Simulation summary

With r²SCAN+DMFT on the frontier bands at 600 K, we obtain for MgRuO₄ [#13] (bands: r2scan, kelvin: 600) an instantaneous local moment along one axis by DMFT on the frontier bands of 1.97 μB.